DFT results

| crystal | symmetry | system | method | density of states within about 0.2 eV of the Fermi level [states/eV per atom] |
|---|---|---|---|---|
| WIr2Al intermetallic | P4/mmm | (110) surface plane, d_slab = 10.0 Å | SCAN+rVV10 | 0.601 |
| PtNiZn3 | C2/c | (001) surface, 6.4 Å film | hybrid DFT (HSE06) | 0.340 |
| Pt4Ag intermetallic | C2/m | - | DFT (PBEsol) | 1.402 |
| Z-phase TaCrN | P4/nmm | - | TM | 0.353 |